a mean-field microkinetic model on r2SCAN+rVV10//rev-vdW-DF2 (worse than guessing on published processes) run on thermal ALD of Mo on Mo(110) from Mo(N(CH3)2)4, then Al(CH3)3, doses: 10 Pa for 2 s then 100 Pa for 10 s, with 5 s purges (remark: this model missed its lab check; the model has no sink for the precursor's carbon, so any that stays limits growth; saturation is unsure, as dense layers rebuild the surface; no growth of Mo, with solid C favoured; that may be false, as this functional puts deposition too far uphill) finished: net growth per cycle (GPC) of Mo at 100 °C = 0.00 atoms/nm², net growth per cycle (GPC) of Mo at 200 °C = 0.00 atoms/nm², net growth per cycle (GPC) of Mo at 300 °C = 0.00 atoms/nm², net growth per cycle (GPC) of Mo at 400 °C = 0.00 atoms/nm²